Compound  Case  Theory  Remark  Harm. freq. [cm-1]
SiO2(101) (α-cristobalite, 4.9 single silanols/nm²)  band of the O-H stretch of OH bonded to Hf (the lower in wavenumber of 2 such; one mode per cell) at the reacting site before the step O-HfCl(OH)2* + H2O → O-Hf(OH)3* + HCl (earlier: HfCl4 binds at O-H and loses Cl as HCl, then H2O replaces the grafted group's Cl with OH, releasing HCl (twice)), 1.6 nm² supercell  PBEsol  such values missed their lab check in r2SCAN+rVV10  3701